DFT results

crystal, space group, case, functional, calculated VBM–CBM gap [eV]
InAlSe2, P-1, on the lattice of InAlS2, LDA, 0.00